Computed values

Q: What does r2SCAN on HSE06 geometries give for the (Li_Ga–O_N) defect complex in GaN (charge +1, spin 1, about C1 symmetry, nucleus: Ga with 4 N at 1.93 to 1.95 Å, 1.95 Å from the atom with the most spin, the 3rd highest in isotropic coupling's size of 3 such)?
A: The ⁶⁹Ga quadrupolar coupling constant CQ is 11.3 MHz and the atomic spin population (Voronoi partitioning) is -0.004 electrons.

Task: estimate the HSE result for the (C_Al–Y_Al) defect complex in corundum (Al2O3) (charge 0, spin 1/2, about C1 symmetry, nucleus: Al with 6 O at 1.78 to 2.18 Å, 3.16 Å from the atom with the most spin, mean of 2 alike) (remark: the sign means little, as η is near 1).
Answer: ²⁷Al quadrupolar coupling constant -8.43 MHz and asymmetry parameter η 0.93

Task: estimate the PBEsol on r2SCAN geometries result for Be diffusion by exchange with a vacancy in TaC (Fm-3m) (substitutional on the C site, paired with a C vacancy, chemical potentials limited by the elemental phases or spontaneous vacancy formation, competing compounds neglected) (remark: the same calculation in r2SCAN missed its lab check; diffusion in real samples may be far faster).
Answer: diffusion activation energy at the equilibrium vacancy concentration under Ta-rich conditions 2.69 eV and diffusion activation energy at the equilibrium vacancy concentration under C-rich conditions 3.12 eV

Q: What does RPBE ΔSCF on r2SCAN+rVV10 geometries give for a Si atom (in SiH; bonded to H, and to 3 Ir of the surface) of the adsorbed product of the step SiH3* → SiH2* + H* (earlier: SiH4 dissociates at its bond to H) on clean Ir(111) (coverage 0.98 × 10¹⁴ cm⁻²) (remark: its lab check passed, but had no case like this; one H had left the Si atom beforehand, which the equation doesn't show; the product may have lower forms)?
A: The BE(Si 2p3/2) relative to the Fermi edge with single-line experimental calibration is 99.64 eV.

Task: estimate the PBEsol on HSE06 geometries result for Si on Hf's site next to Si on Hf's site in HfSiO4 (I41/amd) (charge -1, spin 1/2, about C1 symmetry, nucleus: O with 2 Si at 1.68 to 1.79 Å and 1 Hf at 2.27 Å, 1.79 Å from the atom with the most spin) (remark: this charge is never the stable one).
Answer: isotropic ¹⁷O hyperfine constant A_iso -30.7 MHz, ¹⁷O anisotropic HFCC A_aniso (A∥ = A_iso + 2A_aniso) -8.26 MHz, e²qQ/h for ¹⁷O 4.35 MHz and atomic spin population (Voronoi partitioning) 0.051 electrons

Q: What does r2SCAN+rVV10 give for the band of the O-H stretch of hydrogen-bonded OH bonded to two Hf (the higher in wavenumber of 2 such; one mode per cell) at the reacting site after the step O-H* + Si(nPr)Cl3 → O-Si(nPr)Cl2* + HCl on hydroxylated monoclinic HfO2(-111), with 2.3 terminal OH and 2.3 bridging OH per nm² (1.3 nm² cell) (remark: the product may have lower forms)?
A: The average length of the bonds undergoing the stretching vibration is 0.982 Å, the Cartesian harmonic force constant k coupling the two atoms along their bond is 40.0 eV/Å² and the H···O hydrogen-bond length is 1.87 Å.

Q: What does harmonic transition-state theory on RPBE//rev-vdW-DF2 give for H2O* dissociation to OH* + H* on CH2CHCH2/Ru(0001) with 2.9 CH2CHCH2 species/nm² (periodic surface cell of 1.02 square nanometres) (remark: the reactant is unbound in this method, so this means little)?
A: The decadic logarithm of the forward rate coefficient in s⁻¹ at 200 °C is 7.1, the decadic logarithm of the forward rate coefficient in s⁻¹ at 300 °C is 8.1 and the decadic logarithm of the forward rate coefficient in s⁻¹ at 400 °C is 8.7.

Task: estimate the harmonic transition-state theory on optB88-vdW//rev-vdW-DF2 result for the reaction Rh(EtCp)(chd)* → Rh(cyclo[CH2CHCHCHCHCH])(EtCp)* + H* on Rh(211) precovered with 7.9 NH per nm² (1.78 nm² cell, chd: 1,3-cyclohexadiene) (remark: the same calculation in rev-vdW-DF2 missed its lab check on clean surfaces' barriers; may be too fast, as any rise to the separated fragments isn't counted).
Answer: decadic logarithm of the forward rate coefficient in s⁻¹ at 200 °C -2.6, decadic logarithm of the forward rate coefficient in s⁻¹ at 300 °C 0.1, decadic logarithm of the forward rate coefficient in s⁻¹ at 400 °C 1.9 and log10 of the reactive sticking coefficient at 300 °C, neglecting site blocking by the layer -7.7